Pd2ZrIn (Fm-3m), (100) surface, ending in half a plane of Pd over ZrIn
functional: r²SCAN
work function: 4.12 eV

Zr6CuO (P-1), (121) surface, ending in 2 Zr over Zr2CuO
functional: r²SCAN
work function: 3.76 eV

FePt2Cu (P4/mmm), (111) surface, ending in FePt2Cu over FePt2Cu
functional: r²SCAN
work function: 5.14 eV

layered perovskite Sr2RuO4 (I4/mmm), (101) surface, ending in half a plane of Sr over O
functional: r²SCAN
work function: 1.76 eV

PrAlGe (I41md), (001) surface, ending in half a plane of Al over Pr
functional: r²SCAN
work function: 3.81 eV

Ba2YbCu3O7 (Pmmm), (011) surface, ending in Ba over Cu
functional: r²SCAN
work function: 2.85 eV

LaCuZn2 (Cmcm), (001) surface, ending in half a plane of Zn over Zn
functional: r²SCAN
work function: 3.95 eV

V-Au-Ga compound VAuGa (P4/nmm), (100) facet, terminated by a half-occupied layer of VAuGa, with VAuGa beneath
functional: r²SCAN
work function: 4.05 eV

Y-Pt-Sn compound YPt2Sn (P63/mmc), (0001) facet, terminated by a half-occupied layer of Pt, with Y beneath
functional: r²SCAN
work function: 3.55 eV

titanium nitride Ti4N (Cmmm), (110) facet, Ti-terminated, with Ti and N beneath
functional: r²SCAN
work function: 3.88 eV

Y-Rh-Ag-In compound Y3Rh2AgIn3 (P-62m), (11-21) facet, terminated by a half-occupied layer of Ag, with In beneath
functional: r²SCAN
work function: 3.93 eV

ordered Hf0.125Ti0.875N(110) surface (Fm-3m), HfTi3N4-terminated, with Ti4N4 beneath
functional: r²SCAN
work function: 3.04 eV